Simulation summary

## a single Ir adatom at a B step (with a triangular microfacet) of Ir(111)
transition-state theory on PBEsol with r2SCAN+rVV10's prefactor results
remark: the same calculation in r2SCAN+rVV10 missed its lab check on barriers
rate per path of descending the step by a hop (25 °C): 190000 s⁻¹
rate per path of descending the step by a hop (100 °C): 4.8e+06 s⁻¹
rate per path of descending the step by a hop (250 °C): 1.9e+08 s⁻¹
rate per path of descending the step by a hop (400 °C): 1.4e+09 s⁻¹